DFT results

r2SCAN meta-GGA gives NiAs-type AlP (-0.5% biaxial strain in the (0001) plane) (remark: doubtful) an electronic density of states near the Fermi level (within about 0.4 eV) of 0.131 states/eV per atom. PBE+D3(BJ) gives Al incorporated on the Ti sublattice in ordered Zr0.5Ti0.5Te2 (P2/m, monoclinic) (1-in-4 replacement) an electronic density of states near the Fermi level (within about 0.4 eV) of 0.413 states/eV per atom. optB86b-vdW predicts that Pb2GaVO6 (P4/mmm, tetragonal) has an electronic density of states near the Fermi level (within about 0.4 eV) of 0.073 states/eV per atom. optB88-vdW gives a neutral C-on-N antisite defect (next to 3 Nb and 3 Ta) in TaNbCN (P3m1, trigonal) (periodic cell with 32 atoms) an electronic density of states near the Fermi level (within about 0.4 eV) of 0.367 states/eV per atom. DFT-LDA gives Ru substituting for Co (site 2 of 3) in Co3Cu2 (P-3m1) (16.7% Ru) an electronic density of states near the Fermi level (within about 0.4 eV) of 0.907 states/eV per atom, a spin polarization near the Fermi level of -17.98 %, a total magnetic moment per cell of 6.582 μ_B and a maximum local spin moment of 1.577 μ_B. r2SCAN meta-GGA gives an ultrathin sheet of TaNbW2S8 an electronic density of states near the Fermi level (within about 0.4 eV) of 0.394 states/eV per atom. vdW-DF2 gives Si incorporated on the Sb sublattice in Ge2SbGaTe5 (P3m1, trigonal) (1-in-4 replacement) an electronic density of states near the Fermi level (within about 0.4 eV) of 0.344 states/eV per atom. GFN1-xTB (tight binding) predicts that MoSi4C5 (P3m1, trigonal) has an electronic density of states near the Fermi level (within about 0.4 eV) of 0.342 states/eV per atom. DFT (PBEsol) gives TiVGe2Si2 (F222, orthorhombic) an electronic density of states near the Fermi level (within about 0.4 eV) of 0.384 states/eV per atom. DFT-LDA gives a substitutional Mo atom in bcc W (x_Mo = 12.5%) an electronic density of states near the Fermi level (within about 0.4 eV) of 0.523 states/eV per atom. DFT (PBEsol) gives a neutral S vacancy defect in a sheet of TaS2 (periodic cell with 36 atoms) an electronic density of states near the Fermi level (within about 0.4 eV) of 0.337 states/eV per atom. r2SCAN meta-GGA predicts that Y2HfB6 (R-3m, rhombohedral) has an electronic density of states near the Fermi level (within about 0.4 eV) of 0.249 states/eV per atom, a GH of 189.3 GPa, an E_VRH of 428.7 GPa, an ω_max(Γ) of the simulation cell of 741.3 cm-1, an energy of mixing ΔE_mix (reference states: YB2 and HfB2, both in space group P6/mmm) of 43.12 meV per atom and a Poisson's ratio (Hill) of 0.132. r2SCAN+D3(BJ)-ATM+SOC predicts that AuCuSn8 (C222, orthorhombic) has an electronic density of states near the Fermi level (within about 0.4 eV) of 0.400 states/eV per atom. DFT (PBEsol) predicts that Pb incorporated on the Hf sublattice in hexagonal HfB2 (x_Pb = 25%) has an electronic density of states near the Fermi level (within about 0.4 eV) of 0.154 states/eV per atom. r2SCAN meta-GGA predicts that N incorporated on the C sublattice (site 5 of 5) in W2Si3C5 (P3m1, trigonal) (x_N = 20%) has an electronic density of states near the Fermi level (within about 0.4 eV) of 0.403 states/eV per atom. r2SCAN meta-GGA gives Al4Ni3Ag (R-3m, rhombohedral) an electronic density of states near the Fermi level (within about 0.4 eV) of 0.412 states/eV per atom.